Crystal, Case, Theory, Remark, Result
bare TiN (100) substrate, "C atom (bonded to 2 H and 2 C; one of 2 alike) of intact adsorbed 3-hexyne, coverage 0.86 × 10¹⁴ cm⁻²", r2SCAN ΔSCF on r2SCAN+rVV10 geometries, not checked against measurements; a bond of the surface opens, "initial-state part of the C 1s shift (relative to C bonded to 2 H and 2 C in gaseous hexyne, after adding the adsorbate-free surface's work function) -0.82 eV"
2×1-reconstructed Si(100) slab with both atoms of every dimer singly H-terminated, "C atom (in C4F5; bonded to 2 F and C; 2.6 Å above the adsorbate-free surface's top heavy atom) of reacted hexafluorobutadiene (split into C4F5 (on Si) and F (on Si)), coverage 0.85 × 10¹⁴ cm⁻²", r2SCAN ΔSCF on r2SCAN+rVV10 geometries, not checked against measurements; other products may be lower, initial-state part of the C 1s shift (relative to C bonded to 2 F and C in gaseous C4F6) -0.24 eV
hexagonal La2O3(0001) hydroxylated to 10.0 OH groups/nm², "C atom (in C4H12HfN2; bonded to 3 H and N; one of 4 alike) of the adsorbed product of the step O-H* + O-Hf(NMe2)3* → (O)2Hf(NMe2)2* + HNMe2 (earlier: Hf(NMe2)4 binds at O-H and loses NMe2 as HNMe2), coverage 0.83 × 10¹⁴ cm⁻²", r2SCAN ΔSCF on r2SCAN+rVV10 geometries, "not checked against measurements; one of several forms of this termination; the surface is metastable, as it has a lower form; the product may have lower forms", initial-state part of the C 1s shift (relative to C bonded to 3 H and N in gaseous Hf(NMe2)4) -0.93 eV
"clean (010) face of orthorhombic NiSi (Pnma, shortest axis b)", "C atom (in C8H13Pt; bonded to 3 C and Pt) of reacted Pt(MeCp)Me3 (split into C8H13Pt (on Si) and CH3 (on Si)), coverage 0.89 × 10¹⁴ cm⁻²", r2SCAN ΔSCF on r2SCAN+rVV10 geometries, "not checked against measurements; the thin slab distorts; the surface is metastable, as it has a lower form; other products may be lower", "initial-state part of the C 1s shift (relative to C bonded to 3 C and Pt in gaseous Pt(MeCp)Me3, after adding the adsorbate-free surface's work function) 1.09 eV"